Task: estimate the vdW-DF2 result for bare ZrN(100) with adsorbed ethanol (molecularly adsorbed at 0.73 per nm²).
Answer: shortest bond from adsorbate O to surface Zr 2.45 Å